{"compound": "TaNb5N6", "space_group": "P3m1, #156", "method": "SCAN", "density of states within about 0.4 eV of the Fermi level [states/eV per atom]": 0.286}
{"compound": "Fe4CoNi5", "space_group": "P4/mmm, #123", "method": "EAM (force field)", "bulk modulus [GPa]": 147}
{"compound": "fluorite-type cobalt disilicide", "system": "+2.4% equibiaxial strain in (001), other strain components zero", "method": "r2SCAN meta-GGA", "density of states within about 0.2 eV of the Fermi level [states/eV per atom]": 0.340, "mean Fermi velocity [10⁵ m/s]": 7.541, "energy relative to the unstrained cell [meV/atom]": 17.92, "mean in-plane stress, positive in tension [GPa]": 9.133}
{"compound": "orthorhombic bismuth nickelate", "space_group": "Pnma, #62", "method": "CHGNet 0.3.0 (machine-learned potential)", "lowest optical phonon at the zone centre (negative if imaginary) [cm⁻¹]": -91.55}
{"compound": "Bi3SbTe6", "space_group": "R3m, #160", "method": "PET-MAD-S 1.6+D3(BJ) (machine-learned potential)", "formation energy [eV per atom]": -0.25}
{"compound": "Pb2AlNbO6", "space_group": "P4/mmm", "system": "+3.6% biaxial strain in the (110) plane", "method": "MACE-MPA-0 (machine-learned potential)", "energy relative to the unstrained cell [meV/atom]": 29.19, "mean in-plane stress, positive in tension [GPa]": 9.683}
{"compound": "Ga3AlNAs3", "space_group": "Pm, #6", "method": "GGA-PBEsol", "density [g/cm³]": 5.112, "mean distance to the nearest neighbour [Å]": 2.191, "lattice constant a [Å]": 5.278, "lattice constant b [Å]": 3.807, "lattice constant c [Å]": 7.678, "β of the conventional cell [°]": 90.25}
{"compound": "In5AlP6", "space_group": "P-4m2, #115", "system": "+2.4% [001] uniaxial strain, lateral dimensions fixed", "method": "GGA-PBE", "hole mass (harmonic mean over directions) [m_e]": 0.128, "energy relative to the unstrained cell [meV/atom]": 4.131, "uniaxial stress, positive in tension [GPa]": 2.160}